Calculated properties

When Ti$_{4}$C$_{3}$ (Cmmm) is calculated with WC, the density of states within about 0.2 eV of the Fermi energy is 0.445 states/eV per atom.
We ran DFT (PBEsol) on MnGaGe (P4/nmm) ([110], [001] shear strain component = +2.25%) and found that its density of states within about 0.2 eV of the Fermi energy is 0.646 states/eV per atom, its degree of spin polarisation around E$_{F}$ is -54.19 %, its highest spin moment of any atom is 1.772 Bohr magnetons, its elastic strain energy is 1.867 meV per atom and its shear stress τ is 1.839 GPa. As measured, unstrained MnGaGe (Cu2Sb type, P4/nmm) has an ordered moment of 1.66 μB (for Mn, M(I) site).
When WV$_{4}$C$_{5}$ (P$\bar{6}$m2) (lattice fixed to that of WMo$_{4}$C$_{5}$) is calculated with hybrid DFT (HSE06), the density of states within about 0.2 eV of the Fermi energy is 0.164 states/eV per atom, the degree of spin polarisation around E$_{F}$ is 30.15 % and the highest spin moment of any atom is 0.980 Bohr magnetons.
We ran DFT (PBEsol) on NbCu$_{2}$Pt (P4/mmm) and found that its density of states within about 0.2 eV of the Fermi energy is 1.228 states/eV per atom, its mean Fermi speed is 2.983 10⁵ m/s, its G$_{H}$ is 24.35 GPa, its Young's modulus E in the Hill approximation is 70.10 GPa, its c$_{11}$ is 249.6 GPa and its c$_{12}$ is 226.7 GPa.
When ordered Ba$_{0.5}$Sr$_{0.5}$ZnGe (P$\bar{3}$m1) is calculated with vdW-DF3-opt2, the density of states within about 0.2 eV of the Fermi energy is 0.246 states/eV per atom.
When CoNi2Al3 (P-3m1) is calculated with DFT (r2SCAN), the density of states within about 0.2 eV of the Fermi energy is 0.644 states/eV per atom, the polarization-averaged intraband plasma energy is 5.666 eV, the unscreened plasma energy in the basal plane is 5.654 eV, the unscreened plasma frequency along c is 5.689 eV, the direction-averaged resistivity scaling figure of merit (ρ$_{0λ}$) is 7.877 10⁻¹⁶ Ω m² and the in-plane ρλ product is 7.862 10⁻¹⁶ Ω m².
We ran optPBE-vdW on La$_{3}$In$_{2}$Ge (P$\bar{3}$m1) and found that its density of states within about 0.2 eV of the Fermi energy is 0.551 states/eV per atom.
When ScIr$_{2}$Ga$_{2}$ (I4/mmm) (lattice fixed to that of LaIr$_{2}$Ga$_{2}$) is calculated with AM05+U, the density of states within about 0.2 eV of the Fermi energy is 0.545 states/eV per atom.
We ran DFT (PBEsol) on HfNbPd (P4/nmm) and found that its density of states within about 0.2 eV of the Fermi energy is 0.733 states/eV per atom, its G$_{H}$ is 56.63 GPa, its Young's modulus E in the Hill approximation is 152.1 GPa, its c$_{11}$ is 225.5 GPa, its c$_{12}$ is 120.7 GPa and its c$_{13}$ is 125.0 GPa.
We ran r²SCAN+rVV10 on Ti$_{2}$Ru (I4/mmm) and found that its density of states within about 0.2 eV of the Fermi energy is 0.972 states/eV per atom, its mean Fermi speed is 3.153 10⁵ m/s and its energy relative to the P4/mmm phase is -9.35 meV per atom.
When ordered Nb$_{0.5}$Ta$_{0.5}$Mo$_{2}$ (Cmmm) is calculated with optB86b-vdW, the density of states within about 0.2 eV of the Fermi energy is 0.454 states/eV per atom.
When MgYScNi2 (I-4m2) is calculated with mBEEF, the density of states within about 0.2 eV of the Fermi energy is 0.792 states/eV per atom.
We ran hybrid DFT (HSE06) on Ba$_{4}$GeP (P4/mmm) and found that its density of states within about 0.2 eV of the Fermi energy is 0.546 states/eV per atom.
We ran DFT (PBEsol) on ScMoV$_{4}$ (F$\bar{4}$3m) (lattice fixed to that of ScMoCr$_{4}$) and found that its density of states within about 0.2 eV of the Fermi energy is 1.628 states/eV per atom.
When TaF$_{2}$Cl$_{2}$ (P2/c) (at p = 4.5 GPa) is calculated with rVV10, the density of states within about 0.2 eV of the Fermi energy is 0.455 states/eV per atom.
When Ga2AlP2As (P-3m1) (on the lattice of In2AlP2As) is calculated with hybrid DFT (HSE06), the density of states within about 0.2 eV of the Fermi energy is 0.328 states/eV per atom.